In5PtCa (P4/mmm), Ge incorporated on the In sublattice (11-fold site), 1-in-20 replacement by r²SCAN -> a 4.692 Å, unit-cell parameter c 7.483 Å, average distance from the dopant site to its 11 nearest neighbors 3.125 Å, lattice volume change on a per-atom basis -0.874 %
NiCu2Al (R3m), (11-20) surface, 5.2 Å film by HISS -> electron work function 4.03 eV
PtZr2Si2 (P4/mbm) by r²SCAN -> mean atomic volume 16.8 Å3/atom
CuAl2AsSe2 (I-4m2), (100) surface, 7.9 Å film by r²SCAN -> mean distance to the closest neighbouring atom 2.381 Å, separation of the film's two opposite outermost atomic planes 6.652 Å, shortest interatomic distance d_min 2.301 Å
Pd2ScLa (P4/mmm), (110) slab, thickness t = 11.9 Å by MGGAC -> DOS near EF (about ±0.2 eV) 0.885 states/eV per atom
CoAgAl3 (P3m1) by HSE06 -> DOS near EF (about ±0.4 eV) 0.214 states/eV per atom
HgBa2O2Br2 (C2/m), (010) slab, thickness t = 10.6 Å by HSE06 -> E_vac − E_CBM 1.57 eV
Pd10Pt2AsP (I4/mmm) by PET-MAD-S 1.6 (machine-learned potential) -> mean atomic volume 15.4 Å3/atom
Pd4RuTi3 (P4/mmm), (110) slab, thickness t = 4.5 Å by r²SCAN -> calculated electronic band gap 0.00 eV
LaAu2Zn2 (I4/mmm) by WC (remark: doubtful: it includes the strain energy of another functional's geometry) -> ΔEf -0.49 eV atom⁻¹
CdSbI (P21/m), 2D form, 2 layers thick by HSE06+D3(BJ) -> calculated Eg (direct) 0.852 eV
ZnCd2Se3 (Cmc21), (110) slab, thickness t = 4.1 Å by HSE06 -> mean distance to the closest neighbouring atom 2.481 Å, separation of the film's two opposite outermost atomic planes 3.384 Å, shortest interatomic distance d_min 2.384 Å